DFT results

We ran TASK on O vacancy with added N near the amorphous SiO₂/amorphous InGaZnO₄ interface (model 2) (in the amorphous SiO₂, 0.4 Å away from interface 1) (remark: one site in one model; the same calculation in HSE06 missed its lab check) and found that its defect level (0/-1) above E_V of a-InGaZnO₄ is 0.51 eV.

When oxygen-vacancy–nitrogen complex near the interface of an amorphous Al₂O₃ film on amorphous InGaZnO₄ (in the amorphous Al₂O₃, 1.2 Å away from interface 1) is calculated with HISS (remark: one site in one model; a metastable level in HSE06; includes a wider rearrangement of the stack; the same calculation in HSE06 missed its lab check), the defect level (+3/+2) above E_V of a-InGaZnO₄ is 1.46 eV.

When V_O–2H complex near the interface of a-HfO₂ on a-InGaZnO₄ (in the amorphous InGaZnO₄, 6.3 Å away from interface 1) is calculated with TASK (remark: one site in one model; one charge is only metastable; the glass itself may hold the carrier; the passivant doesn't stay bonded at the defect; a nearby site is lower; a lower state of another sort isn't counted; includes a wider rearrangement of the stack; the same calculation in HSE06 missed its lab check), the defect level (+4/+3) above E_V of a-InGaZnO₄ is 3.33 eV.